Computed values

## CaMg2BiN (space group P4/mmm), temperature: 300, grain: 50
Boltzmann equation in PET-MAD, on a structure that the potential relaxed and DFT didn't results
κC/(κP + κC) at room temperature (phonon BTE, ML potential): 3.29 %
4-phonon scattering normalised by total scattering for heat-transporting modes at room temperature (phonon Boltzmann equation, MLFF): 10.4 %
Λ50 at room temperature (phonon BTE, MLIP): 14.4 nm
BTE-calculated a-axis lattice thermal conductivity κL at room temperature using a machine learning potential (MLP): 5.81 W m⁻¹ K⁻¹
bb component of the lattice thermal conductivity tensor at room temperature (BTE with MLIP force constants): 5.81 W m⁻¹ K⁻¹
κph ∥ c (300 K, BTE, ML potential): 4.36 W m⁻¹ K⁻¹

## triclinic BiCd2Mg2Sb7 (space group No. 1), temperature: 300
Boltzmann equation in PET-MAD, on a structure that the potential relaxed and DFT didn't results
κC/(κP + κC) at room temperature (phonon BTE, ML potential): 4.39 %
4-phonon scattering normalised by total scattering for heat-transporting modes at room temperature (phonon Boltzmann equation, MLFF): 13.6 %
Λ50 at room temperature (phonon BTE, MLIP): 63.9 nm
BTE-calculated a-axis lattice thermal conductivity κL at room temperature using a machine learning potential (MLP): 1.44 W m⁻¹ K⁻¹
bb component of the lattice thermal conductivity tensor at room temperature (BTE with MLIP force constants): 1.79 W m⁻¹ K⁻¹
κph ∥ c (300 K, BTE, ML potential): 1.69 W m⁻¹ K⁻¹

## cubic TaGaBa2O6 (space group No. 225), temperature: 300
Boltzmann equation in PET-MAD, on a structure that the potential relaxed and DFT didn't results
κC/(κP + κC) at room temperature (phonon BTE, ML potential): 4.37 %
4-phonon scattering normalised by total scattering for heat-transporting modes at room temperature (phonon Boltzmann equation, MLFF): 4.9 %
Λ50 at room temperature (phonon BTE, MLIP): 31.0 nm
BTE-calculated a-axis lattice thermal conductivity κL at room temperature using a machine learning potential (MLP): 9.58 W m⁻¹ K⁻¹
bb component of the lattice thermal conductivity tensor at room temperature (BTE with MLIP force constants): 9.58 W m⁻¹ K⁻¹
κph ∥ c (300 K, BTE, ML potential): 9.58 W m⁻¹ K⁻¹

## MgNiO2 (space group R-3m), temperature: 300
Boltzmann equation in PET-OMat, on a structure that the potential relaxed and DFT didn't results
κC/(κP + κC) at room temperature (phonon BTE, ML potential): 1.48 %
4-phonon scattering normalised by total scattering for heat-transporting modes at room temperature (phonon Boltzmann equation, MLFF): 7.0 %
Λ50 at room temperature (phonon BTE, MLIP): 37.0 nm
BTE-calculated a-axis lattice thermal conductivity κL at room temperature using a machine learning potential (MLP): 22.34 W m⁻¹ K⁻¹
bb component of the lattice thermal conductivity tensor at room temperature (BTE with MLIP force constants): 22.34 W m⁻¹ K⁻¹
κph ∥ c (300 K, BTE, ML potential): 18.93 W m⁻¹ K⁻¹

## SrFe2O4 (space group P21), temperature: 300
Boltzmann equation in PET-OMat, on a structure that the potential relaxed and DFT didn't results
κC/(κP + κC) at room temperature (phonon BTE, ML potential): 33.74 %
4-phonon scattering normalised by total scattering for heat-transporting modes at room temperature (phonon Boltzmann equation, MLFF): 11.3 %
Λ50 at room temperature (phonon BTE, MLIP): 12.7 nm
BTE-calculated a-axis lattice thermal conductivity κL at room temperature using a machine learning potential (MLP): 1.39 W m⁻¹ K⁻¹
bb component of the lattice thermal conductivity tensor at room temperature (BTE with MLIP force constants): 1.14 W m⁻¹ K⁻¹
κph ∥ c (300 K, BTE, ML potential): 1.46 W m⁻¹ K⁻¹

## Zn4SeS3 (space group P-43m), temperature: 300
Boltzmann equation in PET-MAD, on a structure that the potential relaxed and DFT didn't results
κC/(κP + κC) at room temperature (phonon BTE, ML potential): 1.00 %
4-phonon scattering normalised by total scattering for heat-transporting modes at room temperature (phonon Boltzmann equation, MLFF): 13.0 %
Λ50 at room temperature (phonon BTE, MLIP): 279.8 nm
BTE-calculated a-axis lattice thermal conductivity κL at room temperature using a machine learning potential (MLP): 20.98 W m⁻¹ K⁻¹
bb component of the lattice thermal conductivity tensor at room temperature (BTE with MLIP force constants): 20.98 W m⁻¹ K⁻¹
κph ∥ c (300 K, BTE, ML potential): 20.98 W m⁻¹ K⁻¹

## rhombohedral AuYO2 (space group No. 166), temperature: 300
Boltzmann equation in PET-MAD, on a structure that the potential relaxed and DFT didn't results
κC/(κP + κC) at room temperature (phonon BTE, ML potential): 0.88 %
4-phonon scattering normalised by total scattering for heat-transporting modes at room temperature (phonon Boltzmann equation, MLFF): 10.9 %
Λ50 at room temperature (phonon BTE, MLIP): 36.9 nm
BTE-calculated a-axis lattice thermal conductivity κL at room temperature using a machine learning potential (MLP): 11.60 W m⁻¹ K⁻¹
bb component of the lattice thermal conductivity tensor at room temperature (BTE with MLIP force constants): 11.60 W m⁻¹ K⁻¹
κph ∥ c (300 K, BTE, ML potential): 14.48 W m⁻¹ K⁻¹

## orthorhombic BiBaRb (space group No. 62), temperature: 300
Boltzmann equation in PET-MAD, on a structure that the potential relaxed and DFT didn't results
κC/(κP + κC) at room temperature (phonon BTE, ML potential): 9.52 %
4-phonon scattering normalised by total scattering for heat-transporting modes at room temperature (phonon Boltzmann equation, MLFF): 10.2 %
Λ50 at room temperature (phonon BTE, MLIP): 12.8 nm
BTE-calculated a-axis lattice thermal conductivity κL at room temperature using a machine learning potential (MLP): 0.56 W m⁻¹ K⁻¹
bb component of the lattice thermal conductivity tensor at room temperature (BTE with MLIP force constants): 0.80 W m⁻¹ K⁻¹
κph ∥ c (300 K, BTE, ML potential): 0.75 W m⁻¹ K⁻¹